DFT results

LDA gives a parallel bilayer of SnS2 on H-MoTe2 in AbA AbC stacking (sites lettered from the bottom, anions in capitals, strained to a common lattice) (remark: not checked against measurements; rough, as the gap is nearly or fully closed) an energy relative to AbA BcA stacking of 98.17 meV per unit cell, an interlayer spacing between the facing atomic planes of 3.809 Å and an electrostatic potential step (vacuum above minus below) of -121.4 mV.
HSE06-D3(BJ) on r2SCAN+rVV10 geometries gives a parallel bilayer of CdI2-type ZnCl2 on H-MoTe2 in AbA AbC stacking (stacking written from the bottom layer up, anion sites capitalized, lattice mismatch fully accommodated by strain) (remark: not checked against measurements; sensitive to the layer spacing, which this method didn't relax) an energy relative to AbA BcA stacking of 83.53 meV per unit cell.
r2SCAN+rVV10 predicts that a bilayer of PtSSe (S-Pt-Se from the bottom) on H-MoTe2 with its upper layer shifted 5/6 of the cell's long diagonal from AbA AbC stacking (sites lettered from the bottom, anions in capitals, strained to a common lattice, AbA BcA is at 1/3) (remark: not checked against measurements) has an energy relative to AbA BcA stacking of 76.78 meV per unit cell, an interlayer spacing between the facing atomic planes of 3.651 Å and an electrostatic potential step (vacuum above minus below) of 515.0 mV.
LDA predicts that a parallel bilayer of ZrS2 on H-MoTe2 in AbA CaB stacking (stacking written from the bottom layer up, anion sites capitalized, lattice mismatch fully accommodated by strain) (remark: not checked against measurements; rough, as the gap is nearly or fully closed) has an energy relative to AbA BcA stacking of 52.24 meV per unit cell, an interlayer spacing between the facing atomic planes of 3.167 Å, an electrostatic potential step (vacuum above minus below) of -403.4 mV, an interlayer shear mode of rigid layers of 8.7 cm-1 and an interlayer breathing mode of rigid layers of 32.8 cm-1.
rev-vdW-DF2 gives a parallel bilayer of HfS2 on H-MoTe2 in AbA CaB stacking (sites lettered from the bottom, anions in capitals, strained to a common lattice) (remark: not checked against measurements; rough, as the gap is nearly or fully closed; sensitive to the choice of valence shells) an energy relative to AbA BcA stacking of 32.43 meV per unit cell and an interlayer spacing between the facing atomic planes of 3.318 Å.
r2SCAN+rVV10 predicts that a parallel bilayer of PtS2 on H-MoTe2 with its upper layer shifted 1/6 of the cell's long diagonal from AbA AbC stacking (sites lettered from the bottom, anions in capitals, strained to a common lattice, AbA BcA is at 1/3) (remark: not checked against measurements) has an energy relative to AbA BcA stacking of 68.62 meV per unit cell, an interlayer spacing between the facing atomic planes of 3.661 Å and an electrostatic potential step (vacuum above minus below) of -190.0 mV.